Calculations on wurtzite-kesterite ZnAg2SiS4 with r2SCAN (remark: signs depend on the cell's orientation) yield a second-harmonic coefficient (d11) of -13.7 pm/V, a second-harmonic coefficient (d12) of 5.12 pm/V, a second-harmonic coefficient (d13) of 5.03 pm/V, a second-harmonic coefficient (d32) of -4.89 pm/V, a second-harmonic coefficient (d31) of 3.53 pm/V and a second-harmonic coefficient (d33) of 0.46 pm/V.
With r2SCAN, we obtain for GaAl2N3 [Cm] (remark: signs depend on the cell's orientation) a second-harmonic coefficient (d11) of -1.29 pm/V, a second-harmonic coefficient (d32) of 1.06 pm/V, a second-harmonic coefficient (d13) of -0.81 pm/V, a second-harmonic coefficient (d33) of 0.09 pm/V, a second-harmonic coefficient (d12) of 0.04 pm/V and a second-harmonic coefficient (d31) of 0.04 pm/V.